DFT results

Crystal & Case & Theory & Shortest Ga–C distance between the molecule and an inhibitor (Ga in the molecule, C in the inhibitor) [Å] & Elevation of the precursor's Ga above the highest non-hydrogen atom of the undisturbed layer [Å] & net charge of the adsorbed molecule by Bader charge analysis [e] \\
\hline
clean (110) surface of molybdenum & trimethylgallium adsorbed on a full inhibitor layer of aniline (bound by aniline → C6H6N* + ½ H2; 2.6 per nm²), in-plane cell area 1.54 nm² & r2SCAN+rVV10 & 2.69 & 2.5 & -0.05 \\